Calculated properties

compound; system; functional; remark; IP_ad [eV]
gaseous Si(OMe)2(Me-amd); name: (N,N'-dimethylacetamidinato)dimethoxosilicon; ωB97M-V//ωB97X-D3(BJ); not checked against measurements; 4.25
gaseous MoF5(SMe); name: pentafluoro(methanethiolato)molybdenum; B2GP-PLYP-D3(BJ)//ωB97X-D3(BJ); "not checked against measurements; the ion is at best metastable"; 9.68
gaseous Cu(Me-amd)2; name: bis(N,N'-dimethylacetamidinato)copper; PBE0-D3(BJ)//ωB97X-D3(BJ); "not checked against measurements; a ground state's spin is unsure"; 6.69
gaseous AlCl(iPr-amd); name: chloro(N,N'-diisopropylacetamidinato)aluminium; ωB97M-V//ωB97X-D3(BJ); not checked against measurements; 5.23
gaseous BCl2(NC4H8); name: dichloro(pyrrolidino)borane; ωB97M-V//ωB97X-D3(BJ); not checked against measurements; 8.82
gaseous Te(NEt2)(OH); name: (diethylamido)(hydroxo)tellurium; CCSD(T)//ωB97X-D3(BJ); "not checked against measurements; the ion is at best metastable"; 7.39
gaseous As(iPr)2; name: diisopropylarsenic; ωB97M-V//ωB97X-D3(BJ); not checked against measurements; 7.13
gaseous Y(iPr)Cl; name: chloro(isopropyl)yttrium; ωB97M-V//ωB97X-D3(BJ); not checked against measurements; 5.54